Crystal  Method  Al–S internuclear separation for the new bond in the first-listed product [angstrom]  Mayer bond order of the new Al-S bond in the first product  Hirshfeld stockholder charge on the first product's aluminum atom [e]  new H–C bond length in the second product [angstrom]  H–C Mayer bond order in the second product (new bond)
gas-phase reaction Al(C₂H₅)₃ + CH₃SH → Al(C₂H₅)₂(CH₃S) + C₂H₆  ωB97X-D3(BJ)  2.18  1.21  0.51  1.10  0.98